Ba4La3H17 (space group R-3, #148); HSE06; calculated E_g (direct) 3.53 eV; calculated band gap with SOC 3.53 eV
Rb2MgH4 (space group Pnma, #62); HSE06; calculated E_g (direct) 5.01 eV; calculated band gap with SOC 4.97 eV